Computed values

compound & space group & theory & result \\
\hline
scandium gallium antimonide (Sc₂GaSb) & Cmcm & DFT-r2SCAN & ρλ figure of merit along the worst transport axis 77.8 ×10⁻¹⁶ Ω m² \\
intermetallic WPd₅Ag₂ & I4/mmm & DFT-r2SCAN & ρλ figure of merit along the worst transport axis 19.6 ×10⁻¹⁶ Ω m² \\
ThMn12-type ZrFe12 & I4/mmm & DFT-r2SCAN & ρλ figure of merit along the worst transport axis 17.4 ×10⁻¹⁶ Ω m²; transport spin polarization P_t 65 % \\
lanthanum yttrium zirconium oxide (La₂YZrO) & P4/mmm & r2SCAN+rVV10 & ρλ figure of merit along the worst transport axis 22.0 ×10⁻¹⁶ Ω m² \\
intermetallic Ta₃Rh₄Pd & Pmma & DFT-r2SCAN & ρλ figure of merit along the worst transport axis 23.4 ×10⁻¹⁶ Ω m² \\
calcium gallium germanide (Ca₆GaGe₂) & Immm & DFT-r2SCAN & ρλ figure of merit along the worst transport axis 79.9 ×10⁻¹⁶ Ω m²; transport spin polarization P_t -23 % \\
intermetallic LaNiRhAl₂ & P4/nmm & DFT-r2SCAN & ρλ figure of merit along the worst transport axis 30.6 ×10⁻¹⁶ Ω m² \\
intermetallic La₂CuZn₁₆ & R3m & DFT-r2SCAN & ρλ figure of merit along the worst transport axis 21.1 ×10⁻¹⁶ Ω m² \\
TbIrSi3 & I4mm & DFT-r2SCAN & ρλ figure of merit along the worst transport axis 20.7 ×10⁻¹⁶ Ω m² \\
intermetallic ZrAuZn & P6̄2m & DFT-r2SCAN & ρλ figure of merit along the worst transport axis 201 ×10⁻¹⁶ Ω m² \\
intermetallic Ca₃CuZn₈ & R3m & DFT-r2SCAN & ρλ figure of merit along the worst transport axis 15.2 ×10⁻¹⁶ Ω m² \\
Sr2MnPt2 & Immm & DFT-r2SCAN & ρλ figure of merit along the worst transport axis 29.3 ×10⁻¹⁶ Ω m² \\